{"compound": "dissociation of adsorbed SiH₃I into adsorbed SiH₃ and I on the Si/Ti-terminated Ti₅Si₃(0001) surface", "method": "rev-vdW-DF2", "remark": "the program warned about an electronic state; it probably has a faster way to split", "Si-I distance in the transition state (breaking bond) [Å]": 4.35, "magnitude of the transition state's imaginary frequency (rigid slab) [cm-1]": 42, "zero-point correction to the forward barrier [eV]": 0.00}
{"compound": "substitutional Zn at the In site with added H near the interface between amorphous Al₂O₃ and bixbyite In₂O₃(001)", "system": "3.9 Å away from interface 1, within the bixbyite In₂O₃", "method": "HSE06 hybrid DFT", "remark": "one site in one model; this method missed its lab check", "isotropic O-17 hyperfine coupling of the atom with the most spin (charge state +1) [MHz]": -45.4}
{"compound": "amorphous In-Ga-Zn-O (In:Ga:Zn = 2:1:1)", "system": "Zn atom (bonded to 4 O; 3.72 Å from the defect) at an O vacancy (charge 0; the missing O was bonded to 3 In and 1 Zn; nearest metals Zn at 1.7 Å, In at 1.8 Å, In at 2.2 Å, In at 2.6 Å and Zn at 3.5 Å)", "method": "HSE06 on r²SCAN geometries", "remark": "such values missed their lab check; a learned potential made the glass", "quadrupole coupling C_Q of ⁶⁷Zn [MHz]": -6.7}
{"compound": "clean Si(100)-p(2×2) surface with asymmetric dimers", "system": "surface Si atom (bonded to 3 Si, and to Cl of the adsorbate; 0.3 Å below the adsorbate-free surface's top heavy atom; one of 2 alike) beside reacted WOCl4 (split into Cl2OW (on Si) and 2 × Cl (on Si)), surface coverage 0.85 nm⁻²", "method": "r²SCAN+rVV10", "remark": "other products may be lower", "shortest bond length Si-Si [Å]": 2.35, "longest bond length Si-Si [Å]": 2.42, "bond length Si-Cl (to the adsorbate) [Å]": 2.07}
{"compound": "beta-silicon nitride", "system": "substitutional Ir on the Si site (Ir_Si), net magnetization 0 μB (q = +1), 1 μB (q = 0)", "method": "HISS", "remark": "this method missed its lab check", "transition level above valence band (+1/0) [eV]": 1.92, "transition level below conduction band (+1/0) [eV]": 4.70}
{"compound": "the aqueous equilibrium [In(H2O)6]³⁺ + NCS⁻ ⇌ [In(NCS)(H2O)5]²⁺ + H2O", "system": "ligand, in any protonation state: thiocyanate", "method": "r²SCAN-D4/SMD//B3LYP-D4 with 12 explicit outer waters", "remark": "the same calculation in ωB97M-V/SMD missed its lab check; the method's mean absolute error on like measurements is 1.9 log units", "log10 of the binding constant at 25 °C": 2.8}
{"compound": "wurtzite GaN with Yb on 16.7% of the cation sites", "system": "stress-free, one quasi-random Ga40Yb8N48 cell, lowest unconstrained path found for polarization reversal in 48 formula units", "method": "r²SCAN+rVV10", "remark": "not checked against measurements", "switching barrier [meV per formula unit]": 97.5}
{"compound": "initially bare rutile-phase TiO₂(110) with O replaced by Cl (2 Cl per O) at an areal density of 5.2 O nm⁻²", "system": "1.15 nm^2 surface supercell", "method": "rev-vdW-DF2//r²SCAN+rVV10", "remark": "a rebuilt layer, which a real surface needn't reach; sensitive to the slab's thickness", "shift of the vacuum level from the unmodified surface (against the potential deep in the slab) [eV]": 0.99}
{"compound": "gas-phase dissociation V(NMe2) → V + NMe2", "method": "CCSD(T)//ωB97X-D3(BJ)", "remark": "not checked against measurements; a ground state's spin is unsure", "bond dissociation energy at 0 K [eV]": 2.98}
{"compound": "gaseous W(OMe)⁺", "system": "quintet, cation of: methoxotungsten", "method": "ωB97X-D3(BJ)", "W-O distance [Å]": 1.790}
{"compound": "zinc-blende SiC (3C, F-43m) with 6.25% Sn substitution on the Si sublattice (3.0×10²¹ dopants/cm³)", "system": "regularly spaced neutral dopants, constrained to the pristine r2SCAN cell, no SO coupling", "method": "HSE06 on r²SCAN geometries", "remark": "this method missed its lab check", "calculated change in the band gap on doping (between the host-like band edges) [eV]": 0.003}
{"compound": "a-InGaZnO₄", "system": "O atom (bonded to 1 In, 1 Ga and 1 Zn; 3.32 Å from the defect) at an O vacancy (charge +2; the missing O was bonded to 2 Ga and 1 Zn; nearest metals Ga at 2.1 Å, Zn at 2.2 Å, Ga at 2.6 Å, Zn at 3.0 Å and In at 3.2 Å)", "method": "HSE06 on r²SCAN geometries", "remark": "such values missed their lab check; a learned potential made the glass", "quadrupole coupling C_Q of ¹⁷O [MHz]": 5.69}